Formula  Case  Method  Remark  Stable charge with the Fermi level at the VBM of 4H-SiC [e]  Stable charge with the Fermi level at the CBM of 4H-SiC [e]
C dangling bond (backed by three Si) with added OH near the interface of SiO2 on the polar faces of 4H-SiC  0.9 Å into the 4H-SiC from interface 2, the C face, (000-1), of 4H-SiC against SiO2  HISS  one site in one model; shallow levels aren't counted; a lower structure may be missing  1  0.00
interstitial H defect in the near-interface region of an Al2O3/4H-SiC(0001) stack  2.0 Å into the amorphous Al2O3 from interface 1, the Si face, (0001), of 4H-SiC against Al2O3, bonded to 1 O at charge +1, bonded to 2 Al at charge -1  TASK  one site in one model; shallow levels aren't counted  1  -1